Simulation summary

According to the learned potential PET-OMat (on structures that it relaxed and DFT didn't), Cu2FeI4 [I-42m] (ion: Cu, by: vacancy) has an activation energy for Cu vacancy hopping (machine-learned force field) of 0.35 eV and a Cu vacancy migration barrier for 3D diffusion (machine-learning potential) of 0.49 eV.